First-principles data

NiAlGe (space group F-43m), (110) surface, 7.9 Å film | HSEsol (remark: doubtful: it includes the strain energy of another functional's geometry) | surface energy: 1.73 J/m2
(11-20)-oriented YTlSSe surface (space group P63mc, #186), 10.1 Å thick film | DFT-r2SCAN | ionization energy: 4.45 eV